{"compound": "amorphous Al2O3 film surface with an areal OH density of 7.2/nm²", "system": "reaction O-H* + MoO2Cl2 → O-MoO2Cl* + HCl at a full inhibitor layer of butyltrihydroxysilane (bound by Si(nBu)(OH)3 + OH* → SiC4H11O3* + H2O; 3.6 per nm²), less one molecule per cell,, cell footprint 1.11 nm²", "method": "r2SCAN+rVV10", "remark": "not checked against measurements; an unconfirmed saddle; one patch of a glass that a learned potential made; the slab has a lower form", "transition-state energy referenced to the reactants at infinite separation [eV]": -0.92, "activation energy Ea referenced to the adsorbed state [eV]": 0.04}